First-principles data

1. GeHfO₈Sn₂ in Cmmm, No. 65: DFT (r2SCAN) hole effective mass mh* harmonically averaged over directions 1.662 m_0, GH 108.3 GPa, VRH-averaged elastic modulus E 279.2 GPa, Voigt-Reuss-Hill Poisson ratio ν_VRH 0.289, longitudinal sound velocity vl (polycrystalline) 7.012 km/s
2. VRu2MoN4 in P3m1: TASK average DOS within approximately ±0.2 eV of the Fermi level 0.602 states/eV per atom
3. Ir₂Mg₄SrY in Amm2, No. 38: hybrid DFT (HSE06) heat of formation -0.4 eV/atom
4. Ba₂FeO₆Pb in Fm3̄m, No. 225: hybrid DFT (HSE06) (remark: not the ground state; doubtful: it includes the strain energy of another functional's geometry) heat of formation -1.8 eV/atom